DFT-r2SCAN gives orthorhombic Ga₂InPdLa [Imm2] a d_max from In to its first coordination shell of 2.762 Å.
DFT-r2SCAN gives monoclinic In₄MgLiSr₆ [C2/m] ([100] axis strained uniaxially by -0.5%) a d_max from In to its first coordination shell of 3.573 Å.
DFT-r2SCAN predicts that orthorhombic GaIn₂P₂As [Immm] (5 GPa) has a d_max from In to its first coordination shell of 2.764 Å and a dilatation ΔV/V of -5.181 %.
DFT-PBEsol predicts that InAlPAs [Pmm2] (-1.5% uniaxial strain along [001]) has a d_max from In to its first coordination shell of 2.596 Å and an average lateral strain of 0.525 %.
DFT-r2SCAN gives In2O3 [C2/m] (+1.5% biaxial strain in the (001) plane) a d_max from In to its first coordination shell of 2.617 Å and a strain along the (001) plane normal of -1.485 %.
DFT-r2SCAN predicts that orthorhombic Bi₂InAlSc₈N₄ [Imm2] (+1% (001) biaxial strain) has a d_max from In to its first coordination shell of 3.354 Å and a strain along the (001) plane normal of -0.664 %.
DFT-r2SCAN predicts that orthorhombic InTa₇ [Cmmm] (6 GPa) has a d_max from In to its first coordination shell of 3.367 Å and a dilatation ΔV/V of -3.038 %.
DFT-r2SCAN predicts that monoclinic In₂Rh₈TiHf₅ [P2/m] (-1.2% (100) biaxial strain) has a d_max from In to its first coordination shell of 3.267 Å and a strain along the (100) plane normal of 1.281 %.